## O₃* → O₂* + O* on EtCp-precovered Ru(0001) (1.3 EtCp/nm²), slab cell with a surface area of 1.59 nm²
r2SCAN+rVV10//rev-vdW-DF2 results
remark: the same calculation in rev-vdW-DF2 missed its lab check on clean surfaces' barriers; an adsorbed state may be short-lived; only a state on top of the layer, and a chemisorbed one may have been missed; no saddle, as the path falls straight to the products; a reactant or product has no intact minimum; further bonds break past the saddle
proposed-path E_max relative to infinitely separated product adsorbates: 1.16 eV

## the reaction Ni(CO)4* → Ni(CO)3* + CO* on Ni/Si-terminated NiSi(111) precovered with 5.2 Si per nm², 1.16 nm² cell
rev-vdW-DF2 results
remark: this method missed its lab check on clean surfaces' barriers; the barrier may be far too high, as the top wasn't joined to the reactant; no saddle, as the path falls straight to the products
proposed-path E_max relative to infinitely separated product adsorbates: 1.20 eV
energy of the highest point on the proposed path relative to the gas-phase reactant: -0.18 eV

## oxygen loss from adsorbed O₃ (O₃* → O₂* + O*) on the Ir(111) slab carrying 1.2 preadsorbed C5H4Me groups per nm², slab cell with a surface area of 1.61 nm²
rev-vdW-DF2 results
remark: this method missed its lab check on clean surfaces' barriers; no saddle, as the path falls straight to the products; the top lies below the separated reactants or products
proposed-path E_max relative to infinitely separated product adsorbates: 2.10 eV
energy of the highest point on the proposed path relative to the gas-phase reactant: -2.93 eV